{"compound": "O-covered Mo(110) (0.50 ML, threefold sites, 2×1)", "system": "C atom (in CH3; bonded to 3 H, and to 3 Mo of the surface) of the adsorbed product of the step InMe3 → InMe2* + Me*, adsorbate coverage of 0.89 per nm²", "method": "PBEsol ΔSCF on r²SCAN+rVV10 geometries", "remark": "its lab check passed, but had no case like this; the product may have lower forms", "C 1s core-level binding energy relative to EF (calibrated against one experimental peak) [eV]": 283.94}
{"compound": "reaction Ir(CH2CHCHCH2)(Cp)* → Ir(Cp)* + CH2CHCHCH2* on Ir(111) precovered with 1.9 (Cp) per nm²", "system": "periodic surface cell of 1.61 square nanometres", "method": "optB88-vdW//rev-vdW-DF2", "remark": "the same calculation in rev-vdW-DF2 missed its lab check on clean surfaces' barriers; the layer has a lower arrangement that the search missed; DFT didn't follow the whole path; it binds differently on the clean surface; the clean surface's value is doubtful", "difference in gas-referenced transition-state energy between the covered and clean surfaces (covered − clean) [eV]": 0.59}
{"compound": "wet-etch cleavage of the Si-C bond of Si(OH)3-CH2OH by HF2⁻ in water (cluster stand-in for an as-deposited or plasma-exposed low-k film)", "system": "3 extra explicit H2O, [etchant] = 1 M, associative pathway", "method": "DLPNO-CCSD(T)/CBS//B3LYP-D4 plus ωB97M-V/SMD solvation", "remark": "this method missed its lab check", "Gibbs free energy of the reactant complex relative to the separated reactants at 25 °C [kJ/mol]": 11.6}
{"compound": "Mg and Hf co-doped wurtzite Al0.75Sc0.25N (4.17% and 4.17% of cation sites, respectively)", "system": "zero stress, one Al32Sc12Hf2Mg2N48 SQS supercell, best unconstrained minimum-energy path found for switching 48 f.u.", "method": "r²SCAN+rVV10", "remark": "not checked against measurements", "activation barrier for ferroelectric switching [meV per formula unit]": 69.6}
{"compound": "monoclinic HfO2", "system": "C–Sr defect pair (C_{O}–Sr_{Hf}), lowest-energy configuration for each charge state", "method": "hybrid DFT (HSE06)", "remark": "a charge isn't stable at this strain; not checked against measurements", "formation energy at +2% (001) biaxial strain relative to the unstrained crystal, charge state -2, Fermi level at the valence band maximum [meV]": -663}
{"compound": "amorphous GaZnO_x (Ga/Zn = 1/5)", "system": "Zn atom (bonded to 5 O; to 4 O without the defect; 2.51 Å from the defect) at interstitial H (charge +1; as a hydroxyl; nearest metals Zn at 2.4 Å, Zn at 2.4 Å, Zn at 2.5 Å, Zn at 2.5 Å and Zn at 2.7 Å)", "method": "DFT (r2SCAN)", "remark": "such values missed their lab check; a learned potential made the glass", "⁶⁷Zn NMR quadrupolar coupling parameter C_Q [MHz]": -20.0, "asymmetry ηQ of the quadrupole coupling tensor": 0.73}
{"compound": "Cu_5 cluster on the clean m-WO3(001) surface", "system": "most stable three-dimensional or standing geometry", "method": "r²SCAN+rVV10", "minimum intra-cluster Cu-Cu bond length [angstrom]": 2.30, "d_min(O_surf) [angstrom]": 1.86, "total Bader charge of the cluster [e]": 1.66, "μ_spin(cluster), Hirshfeld [Bohr magnetons]": 0.7, "E_adh (vs. isolated cluster at its as-adsorbed geometry, positive if bound) [eV]": 6.37}
{"compound": "TiSi2", "space_group": "Fddd, orthorhombic", "system": "free-standing (010) nanofilm (thickness 3.09 nm), [100] transport at 300 K, thickness of 45 atomic layers, both outermost layers Si, each 0.72 Å from the subsurface Ti layer as cut, lattice parameters ordered a < b < c", "method": "RPBE on rescaled r²SCAN geometries", "remark": "not checked against measurements", "Sharvin conductance per unit width [G₀/nm]": 23.5, "Sharvin conductance per unit area [×10¹⁵ S/m²]": 0.583, "Sharvin conductance per unit area relative to the bulk value": 0.882, "relative conductivity σ/σ_bulk (constant-τ approximation, same τ for both)": 0.692}
{"compound": "amorphous In-Ga oxide (In:Ga = 1:1)", "system": "O atom (bonded to 2 In and 2 Ga at 1.86 to 2.60 Å), defect-free, quenched sample 5", "method": "r²SCAN with semicore states", "remark": "such values missed their lab check; a learned potential made the glass", "¹⁷O quadrupole coupling C_Q (eQV_zz/h) [MHz]": -3.55}
{"compound": "amorphous GaZnO_x (Ga/Zn = 1/1)", "system": "O atom (bonded to 1 Ga and 2 Zn; 3.00 Å from the defect) at an O vacancy holding one H (charge +1; as H on metal; the missing O was bonded to 2 Ga and 1 Zn; nearest metals Ga at 1.5 Å, Ga at 2.1 Å, Zn at 2.3 Å, Ga at 3.3 Å and Ga at 3.4 Å)", "method": "LAK on r²SCAN geometries", "remark": "such values missed their lab check; a learned potential made the glass; the sign means little, as η is near 1", "¹⁷O quadrupole coupling C_Q (eQV_zz/h) [MHz]": 4.03}
{"compound": "protolytic elimination of HBr from TaHBr4 + H2 to form TaH2Br3 in the gas phase", "method": "ωB97X-D3(BJ)", "entropy change from separated reactants to the transition state on the singlet potential energy surface at 298 K and 1 bar [J/(mol K)]": -104.5, "ZPE contribution to ΔH‡ relative to the separated reactants on the singlet surface [kJ/mol]": 7.4}
{"compound": "amorphous InGaO_x (In/Ga = 2/1)", "system": "O atom (neighbours In at 2.05 Å (which has 7 O), In at 2.09 Å (5 O), Ga at 2.11 Å (5 O), In at 2.14 Å (5 O); 2.52 Å from the defect) at interstitial H (charge -1; as H on metal; nearest metals Ga at 1.6 Å, In at 2.1 Å, In at 2.6 Å, In at 3.2 Å and In at 3.5 Å)", "method": "LAK on r²SCAN geometries", "remark": "such values missed their lab check; a learned potential made the glass; usually not the lowest form at this charge", "¹⁷O quadrupole coupling C_Q (eQV_zz/h) [MHz]": 2.04, "asymmetry ηQ of the quadrupole coupling tensor": 0.42}